Task: estimate the r2SCAN+rVV10 result for CsPbAcSe3 (P21/m).
Answer: formation energy -1.53 eV/atom